Simulation summary

Crystal & Method & Remark & Barrier height Φ$_{Bn}$ [eV] & Barrier height Φ$_{Bp}$ [eV] \\
\hline
Rh/4H-SiC(000$\bar{1}$) contact & r2SCAN with HSE06 band edges & this method failed its lab check & 1.21 & 1.92 \\